{"formula": "monoclinic Pd4HfLu3", "sg": "Cm, no. 8", "xc": "r2SCAN meta-GGA", "distance from lutetium to the closest atom in its first coordination shell [Å]": 2.764, "longest Lu bond length in the first coordination shell [Å]": 2.987}
{"formula": "monoclinic Cu2Lu2Sr2Se3S3", "sg": "Cm, no. 8", "xc": "r2SCAN meta-GGA", "distance from lutetium to the closest atom in its first coordination shell [Å]": 2.683, "longest Lu bond length in the first coordination shell [Å]": 3.337}